DFT results

Task: estimate the r2SCAN+U result for Zn3RuO5 (Pmma).
Answer: magnetic moment 0.00 μB/atom